Task: estimate the r²SCAN on HSE06 geometries result for N at the O position adjacent to N at the O position (N_O–N_O) in anatase TiO2 (I41/amd, tetragonal) (charge -1, spin 1/2, about C1 symmetry, nucleus: Ti with 2 N at 1.87 to 1.96 Å and 4 O at 1.96 to 2.04 Å, 1.96 Å from the atom with the most spin) (remark: this charge is never the stable one).
Answer: quadrupole coupling eQVzz/h of ⁴⁷Ti 24.9 MHz and net spin on the atom (in its Voronoi cell) -0.046 electrons